[r2SCAN+rVV10] Ti₆PdZn (space group Pmna, no. 53) (remark: the magnetic order is undecided): maximum atomic magnetic moment μ_max = 0.33 Bohr magnetons, μ0M = 0.00 T, abs(P(EF)) = 0.00 %, energy of the lowest non-ferromagnetic order relative to the ferromagnetic state = -4 meV per magnetic atom
[HSEsol] Mg₉Zn₂GaSe₁₂ (space group Cm, no. 8): net spin moment = 0.00 Bohr magnetons per atom
[DFT-r2SCAN] K₂Tl₂V₂O₇ (space group P-3m1, no. 164): calculated density = 5.06 g/cm^3, decomposition energy (negative if stable) = -16 meV/atom, E_coh = 4.87 eV atom⁻¹
[r2SCAN+rVV10] VSbS3 (space group R-3): shear modulus of elasticity = 18 GPa, Young's modulus = 46 GPa
[DFT-r2SCAN] RbCaAu₂As₂ (space group P6₃/mmc, no. 194): volume = 26.2 Å^3/atom
[r2SCAN+rVV10] Li₆AlTa₂₄Se₄₉ (space group Cm, no. 8): net spin moment = 0.00 Bohr magnetons per atom
[DFT-r2SCAN] LiZnBe₃AsTe₃ (space group P3m1, no. 156): net spin moment = 0.00 Bohr magnetons per atom
[r2SCAN+rVV10] NiB₃₆N₃₆ (space group P3m1, no. 156), V_B (q = 0) center, B-rich: E_f = 4.38 eV
[DFT-r2SCAN] Ca₂ThO₃ (space group P6₃/mmc, no. 194), (21-30)-oriented surface: E_surf = 0.92 J/m2
[r2SCAN+rVV10] BeAu2O3(OH)F (space group Cmcm): calculated density = 7.35 g/cm^3, decomposition energy (negative if stable) = 43 meV/atom, E_coh = 4.07 eV atom⁻¹
[DFT-r2SCAN] Zr₅CuSn₃ (space group P6₃/mcm, no. 193): incompressibility = 118 GPa
[DFT-r2SCAN] CsSc₂PaS₄ (space group P-6m2, no. 187), (0001)-oriented surface: work function Φ = 1.91 eV
[DFT-r2SCAN] CaBi₄O₉ (space group P2/c, no. 13), (111)-oriented surface: E_surf = 0.50 J/m2
[the study of a defect (r2SCAN, against HSE06's band edges)] Li₂Cu₂SiTe₃Se (space group Pnma, no. 62), Hᵢ center: energy of formation of the defect with the Fermi energy at the gap centre, in the growth limit that favours it = 1.43 eV
[r2SCAN with independent particles and HSE06's gap] ScIn₇O₁₂ (space group R-3, no. 148), gap: HSE06, wavelength: 589, thickness: 500: variation of the optical absorption onset with polarisation = 0.03 eV, abs. coeff. (589 nm) = 0.00 per μm, theoretical maximum solar cell efficiency for a film 500 nm thick = 1.8 %, IPA optical dielectric constant = 4.04, Abbe number Vd = 22.9
[r2SCAN+rVV10] ordered Hg₀.₂₅Zn₀.₇₅O (space group I-4m2, no. 119): computed minimum direct band gap = 1.22 eV